First-principles data

monoclinic ordered LaIn$_{0.5}$Al$_{0.5}$TaO$_{5}$ in C2/c by DFT-r2SCAN => theoretical density 7.15 g/cm^3, decomposition energy (negative if stable) 76 meV per atom, cohesive energy E$_{c}$ 6.81 eV per atom
orthorhombic lanthanum silver aluminum sulfide LaAg$_{2}$AlS$_{4}$ in I222 by DFT-r2SCAN => theoretical density 4.89 g/cm^3, decomposition energy (negative if stable) 58 meV per atom, cohesive energy E$_{c}$ 4.35 eV per atom
triclinic ordered Mg$_{0.5}$Zn$_{1.5}$GaSbN$_{4}$ in P1 by r2SCAN+rVV10 => theoretical density 5.96 g/cm^3, cohesive energy E$_{c}$ 3.88 eV per atom
LiTb2Ni2 in P4/mbm by DFT-r2SCAN => theoretical density 7.48 g/cm^3, decomposition energy (negative if stable) 69 meV per atom, electronic DOS g(E$_{F}$) 0.60 per eV per atom